| formula | case | method | remark | result |
|---|---|---|---|---|
| stack of MoSe2, WSe2 and WSe2 (bottom to top) in AbA BcB CaC stacking | sites lettered from the bottom, anions in capitals, strained to a common lattice | LDA | not checked against measurements | vdW gap d_vdW between layers 1 and 2 from the bottom (atomic plane to atomic plane) 3.065 angstrom; vdW gap d_vdW between layers 2 and 3 from the bottom (atomic plane to atomic plane) 3.083 angstrom |
| a 4-layer stack of BN in Ab Ca Ac Cb stacking | sites lettered from the bottom, anions in capitals | LDA | not checked against measurements | vdW gap d_vdW between layers 1 and 2 from the bottom (atomic plane to atomic plane) 3.224 angstrom; vdW gap d_vdW between layers 2 and 3 from the bottom (atomic plane to atomic plane) 3.248 angstrom; vdW gap d_vdW between layers 3 and 4 from the bottom (atomic plane to atomic plane) 3.224 angstrom |